Crystal	Symmetry	Case	Method	Remark	Computed smallest valence-to-conduction band gap at the same k-point [eV]
hexagonal SnCdSe2	#186	lattice fixed to that of SnZnSe2	sX-LDA	doubtful: the gap is so narrow that the bands may be crossed or inverted	0.268